{"formula": "SiGe2N4(0 1 0)", "sg": "P21/m, #11", "case": "4.5 Å thick layer", "xc": "GGA-PBEsol", "electron affinity χ [eV]": 5.45}
{"formula": "GaAlN2", "case": "(11-20) film, about 8 Å thick, with In for the outermost Ga", "xc": "r²SCAN", "electron affinity χ [eV]": 3.62}
{"formula": "rock-salt barium monosulfide(1 1 0)", "sg": "Fm-3m, #225", "case": "4.4 Å thick layer", "xc": "LDA", "electron affinity χ [eV]": 1.76, "lab value": "BaS (cubic, Fm-3m): electron affinity = 0.84 eV (800 K)"}
{"formula": "Cd2SrAs2(0001)", "sg": "P-3m1, #164", "case": "22.0 Å thick layer", "xc": "revTPSS", "electron affinity χ [eV]": 3.65}
{"formula": "zinc monoselenide", "case": "(110) surface slab, thickness ≈ 10 Å", "xc": "revPBE", "electron affinity χ [eV]": 3.72}
{"formula": "wurtzite CuI", "sg": "P63mc", "case": "(10-10) surface, 7.3 Å film", "xc": "GGA-PBEsol", "electron affinity χ [eV]": 3.06, "lab value": "CuI (F-43m): electron affinity = 3 eV"}
{"formula": "2H-PbI2", "sg": "P-3m1", "case": "sheet, 1 layer", "xc": "PBE+D3(BJ)", "electron affinity χ [eV]": 3.75}
{"formula": "SbBN2(11-20)", "sg": "R3m, #160", "case": "4.3 Å thick layer", "xc": "GGA-PBEsol", "remark": "doubtful: the cells may differ in a second way, such as a distortion that only some of them made, so their differences needn't come from the stated change", "electron affinity χ [eV]": 3.64}
{"formula": "zirconium(IV) oxide(1 0 1)", "sg": "P42/nmc, #137", "case": "5.9 Å thick layer", "xc": "LDA", "electron affinity χ [eV]": 3.32, "lab value": "ZrO2 (phase not stated): electron affinity = 2.5 eV"}
{"formula": "AlInScN3(0 1 0)", "sg": "Imm2, #44", "case": "8.9 Å thick layer", "xc": "GGA-PBEsol", "electron affinity χ [eV]": 2.79}
{"formula": "α-cristobalite SiO2", "sg": "P43212", "case": "(001) surface, 5.2 Å film", "xc": "LDA", "electron affinity χ [eV]": 4.54, "lab value": "SiO2 (phase not stated): electron affinity = 0.9 eV"}
{"formula": "SnHfO4(0 1 0)", "sg": "Cmmm, #65", "case": "10.3 Å thick layer", "xc": "GGA-PBE", "electron affinity χ [eV]": 5.75}
{"formula": "Zn4MnSe5(11-20)", "sg": "R3m, #160", "case": "4.1 Å thick layer", "xc": "r²SCAN", "electron affinity χ [eV]": 3.63}
{"formula": "CaF2", "case": "(111) film, about 9 Å thick, with Cl for the outermost F", "xc": "HSE", "electron affinity χ [eV]": 2.65}
{"formula": "AlSc2N3(10-10)", "sg": "P-3m1, #164", "case": "13.4 Å thick layer", "xc": "GGA-PBEsol", "electron affinity χ [eV]": 3.13}
{"formula": "chalcopyrite copper indium selenide(1 1 0)", "case": "4.1 Å thick layer", "xc": "HSEsol", "electron affinity χ [eV]": 3.79, "lab value": "CuInSe2 (chalcopyrite, I-42d): electron affinity = 4.58 eV (300 K)"}
{"formula": "WSSe", "case": "neutral W vacancy in a sheet, 36-atom cell", "xc": "HSE06@PBE", "remark": "doubtful", "electron affinity χ [eV]": 4.57}
{"formula": "HfZrO4", "sg": "P21/c", "case": "(010) surface, 9.8 Å film", "xc": "PBE0@PBE", "electron affinity χ [eV]": 2.52}
{"formula": "scandium(III) nitride", "case": "(001) surface slab, ca. 11 Å thick, outermost scandium exchanged for yttrium", "xc": "LAK", "electron affinity χ [eV]": 1.89}
{"formula": "B1 yttrium(III) nitride(0 0 1)", "case": "9.8 Å thick layer", "xc": "GGA-PBE", "electron affinity χ [eV]": 2.88}
{"formula": "Al2NP(11-20)", "sg": "P3m1, #156", "case": "8.7 Å thick layer", "xc": "LAK", "electron affinity χ [eV]": 3.59}
{"formula": "Pt2Zr2GeSi(11-20)", "sg": "R3m, #160", "case": "8.7 Å thick layer", "xc": "GGA-PBE", "electron affinity χ [eV]": 3.85}
{"formula": "ordered Sn0.5Si0.5O2(0 1 0)", "sg": "Cmmm, #65", "case": "13.0 Å thick layer", "xc": "LDA", "electron affinity χ [eV]": 6.30}
{"formula": "CdMgCl4", "sg": "C2/m", "case": "sheet, 2 layers", "xc": "PBE+D3(BJ)", "electron affinity χ [eV]": 3.80}
{"formula": "ordered InTe0.5Se0.5", "sg": "P63mc, #186", "case": "2D form, thickness of 2 layers", "xc": "LDA", "remark": "doubtful", "electron affinity χ [eV]": 4.66}
{"formula": "ScIn2AlN4", "case": "(010) film, about 8 Å thick (on the ordered crystal's own axes), with Sb for the outermost N", "xc": "HSEsol", "electron affinity χ [eV]": 4.26}
{"formula": "GaIn3Se3S", "sg": "Pm, #6", "case": "2D form, thickness of 3 layers", "xc": "PBE+D4", "remark": "doubtful", "electron affinity χ [eV]": 4.34}
{"formula": "ScY2AlO6", "sg": "P-6m2", "case": "(11-20) surface, 5.3 Å film", "xc": "GGA-PBE", "electron affinity χ [eV]": 1.94}
{"formula": "Ga5InSe4S2", "sg": "Cm, #8", "case": "2D form, thickness of 2 layers", "xc": "LDA", "remark": "doubtful", "electron affinity χ [eV]": 4.32}
{"formula": "CdMgSSe(11-20)", "sg": "R3m, #160", "case": "8.3 Å thick layer", "xc": "HSE", "electron affinity χ [eV]": 3.58}
{"formula": "CdI2-type hafnium(IV) sulfide", "case": "2D form, 1L nanosheet", "xc": "GGA-PBE", "electron affinity χ [eV]": 5.24}
{"formula": "PtSnS2Se2", "sg": "Pm, #6", "case": "2D form, thickness of 2 layers", "xc": "HSE06@PBE", "remark": "doubtful", "electron affinity χ [eV]": 4.28}